Simulation summary

Within optB88-vdW, monoclinic HfSSe in C2/m is found to have an orientationally averaged effective hole mass (harmonic average) of 0.329 m_0.